| Formula | Space group | System | Method | Remark | Result | observed |
|---|---|---|---|---|---|---|
| Fe2Ga5Al | P21 | - | r2SCAN meta-GGA | - | V/N 15 Å^3/atom | - |
| ScAsS | P3m1 | - | r2SCAN meta-GGA | - | B0 39 GPa | - |
| ZnNiPt2O6 | Cmmm, #65 | - | r2SCAN+U | - | shear modulus μ 73 GPa; elastic modulus (E) 197 GPa | - |
| B4CN2 | P42/mmc, #131 | - | DFT (PBEsol) | - | magnetic moment per atom 0.0 Bohr magnetons per atom | - |
| potassium cuprate(III) | Cmcm, #63 | temperature: 300 | Boltzmann equation in the hybrid HSE06 | - | average lattice thermal conductivity at 300 K from the Boltzmann transport equation (HSE06) 6.53 W m-1 K-1; κL along the lowest-κL direction (HSE06, 300 K) 1.80 W m-1 K-1; ratio of the largest to the smallest principal lattice thermal conductivity at 300 K calculated with the HSE06 hybrid functional 8.3; mean phonon Γ/ω (HSE06, 300 K) 2.7 %; coherence (tunnelling) conductivity normalised to total κL at 300 K (HSE06 + BTE) 4.77 % | - |
| SnGeTe2 | R3m, #160 | temperature: 300, bands: hse06, carriers: holes, doping: 19 | strained cells' levels (r2SCAN, without spin-orbit coupling) | - | valence-band deformation potential 3.2 eV | - |
| ScTaCN | P4/nmm, #129 | - | r2SCAN meta-GGA | - | magnetic moment per atom 0.0 Bohr magnetons per atom | - |
| LiScSe2 | I41/amd, #141 | spin polarisation off | r2SCAN meta-GGA | - | formation energy per atom -1.8 eV/atom | - |
| Pt2TiO6 | P42/mnm, #136 | (112) surface plane | r2SCAN+U | - | surface energy σ 1.8 J/m2 | - |
| CaGdTiNbO7 | Imma, #74 | (100) surface plane | r2SCAN meta-GGA | - | surface energy σ 1.2 J/m2 | - |
| PtIn2 | Fm-3m | - | r2SCAN meta-GGA | - | mean interband contribution to Im ε between 800 and 2500 nm 19.9; volume-normalized absorption cross-section of a small spherical particle in water, averaged over λ = 700–1350 nm 1.9 μm² per μm³; volume-normalized absorption cross-section of a small spherical particle in water, averaged over λ = 400–700 nm 27.1 μm² per μm³ | - |
| HfPo2Te3 | Cmcm | - | vdW-DF3-opt2 | - | ρ_calc 7.83 g/cc; electronic density of states at the Fermi level N(EF) 0.12 per eV per atom | - |
| Hf8O15 | P1, #1 | - | r2SCAN meta-GGA | - | B0 170 GPa | - |
| TlPb2 | P-3m1 | - | DFT (PBEsol) | - | B0 43 GPa | - |
| DySF | P4/nmm | - | r2SCAN+rVV10 with independent particles and HSE06's gap | - | polarization anisotropy of the absorption onset 1.20 eV; high-frequency dielectric constant ε∞ in the independent-particle approximation 5.40; photovoltaic efficiency limit for an absorber thickness of 500 nm 9.9 %; α at λ = 589 nm 0.00 per μm | - |
| NbBe2C2 | P63/mmc, #194 | - | r2SCAN meta-GGA | - | magnetic moment per atom 0.0 Bohr magnetons per atom | - |
| PmCu2BS4 | Ama2, #40 | - | r2SCAN meta-GGA | - | B0 93 GPa | - |
| LiAl5S8 | P-4, #81 | - | r2SCAN meta-GGA | - | TDDFT reflectance at 58.4 nm 8.7 %; TDDFT reflectance at 30.4 nm 0.21 %; attenuation length at a wavelength of 58.4 nm from time-dependent DFT 23.7 nm; attenuation length at a wavelength of 30.4 nm from time-dependent DFT 431.2 nm | - |
| MgCu2 | P63/mmc, #194 | - | r2SCAN, from the optical spectrum | - | ωp,intra 7.09 eV | - |
| wurtzite AlN | P63mc | - | r2SCAN meta-GGA | - | ρ_calc 3.27 g/cc; energy above the convex hull of competing phases -1623 meV atom⁻¹; E_coh per atom 5.82 eV/atom | density = 3.3 g/cm³ (ceramic, 99% purity), cohesive energy = 5.81 eV per atom (wurtzite) |
| Mg4HgCd3Zn4As8 | C2/c, #15 | - | r2SCAN meta-GGA | - | V/N 23 Å^3/atom | - |
| ReTeSe | F-43m | - | r2SCAN meta-GGA | - | ρ_calc 9.58 g/cc; energy above the convex hull of competing phases 43 meV atom⁻¹; E_coh per atom 4.42 eV/atom | - |
| YSc2ON2 | P3m1, #156 | - | r2SCAN meta-GGA | - | V/N 12 Å^3/atom | - |
| MgBe5As2Se3 | Imm2, #44 | - | TASK | - | calculated TASK lowest direct band gap minus fundamental band gap 0.04 eV | - |
| NH4Zn4RhZr3F24 | P1, #1 | - | r2SCAN+rVV10 | - | ρ_calc 3.87 g/cc; energy above the convex hull of competing phases 68 meV atom⁻¹; E_coh per atom 4.59 eV/atom | - |
| LaCuO3 | C2/c | (11-1) surface | r2SCAN+U | - | surface energy σ 0.8 J/m2 | - |
| LiAg2VS4 | Pmn21, #31 | - | DD-r2SCANH with spin-orbit coupling | - | calculated bandgap energy 1.6 eV | - |
| Mg8CuAg7Sb8 | F-43m, #216 | - | r2SCAN+rVV10 | without scattering by electrons; metallic, and in good metals electrons carry most of the heat; the lattice part leaves out scattering by electrons, so may be too high | lattice thermal conductivity κa at 300 K from r2SCAN BTE calculations 2.53 W m-1 K-1; component of the lattice thermal conductivity tensor along b at 300 K (DFT-r2SCAN, BTE) 2.53 W m-1 K-1; lattice thermal conductivity along the c axis at 300 K (BTE, r2SCAN) 2.53 W m-1 K-1; isotopically pure average lattice thermal conductivity at 300 K (r2SCAN, BTE) 2.54 W m-1 K-1; LTC in the direction of easiest heat flow at 300 K from the phonon Boltzmann equation at the r2SCAN level 2.53 W m-1 K-1 | - |
| HfGeCl6 | R3, #146 | - | r2SCAN meta-GGA | - | V/N 29 Å^3/atom | - |
| Ho4Sb3 | I-43d, #220 | (321) surface plane | r2SCAN+rVV10 | - | surface energy σ 1.3 J/m2 | - |
| Sc3OsC4 | Immm, #71 | - | r2SCAN+rVV10, from the Fermi surface | - | mean intraband plasma frequency 3.57 eV | - |
| LiPtAsO5 | P-1 | temperature: 300 | HSE06 hybrid DFT | - | κL,c (300 K, BTE, HSE06) 22.00 W m-1 K-1 | - |